DFT results

anatase (titanium(IV) oxide), Au-for-Ti substitution by r²SCAN with HSE06 band edges (remark: spin-orbit coupling matters here, and is left out; less sure for a partly filled d or f shell; a charge may not be stable; the host's gap is unsure) → transition level above valence band (+1/0) 2.05 eV, transition level below conduction band (+1/0) 1.58 eV, transition level above valence band (0/-1) 2.06 eV, transition level below conduction band (0/-1) 1.57 eV